Simulation summary

At the rVV10 level, a sheet of ZrSn3Se8 (P2/m) (2 layers) shows a cleaving energy of 0.38 J/m². According to r²SCAN+D3(BJ), a sheet of GeBiTe3 (P-31m) (3 layers) has a cleaving energy of 0.29 J/m².